DFT results

Crystal, Symmetry, System, Theory, Remark, Result
trigonal Ga4In4S3Se5, P3m1, -, HSE06+D3(BJ), -, calculated maximum gap around the Fermi energy 1.046 eV; calculated HOMO-LUMO gap 1.046 eV
orthorhombic Mg2SSe, Pmmn, "(010)-oriented surface, d_slab = 21.3 Å", SCAN, doubtful: it includes the strain energy of another functional's geometry, γ_surf 0.44 J/m2